Calculated properties

fluorinated rutile TiO<sub>2</sub>(110) after reconstruction, featuring terminal and bridging F, where each of 3.5 O per nm² is replaced by 2 F, 1.15 nm² slab cell; r²SCAN+rVV10 (remark: a rebuilt layer, which a real surface needn't reach; from a provisional projection; sensitive to the slab's thickness); mean ICOHP per F–Ti bond for added F coordinated to 2 Ti and lying more than 0.6 Å below at least one of them: -3.14 eV; bond order (ICOBI) averaged over the bonds from added F to its Ti neighbours (2 bonded, one or more over 0.6 Å higher than the F): 0.37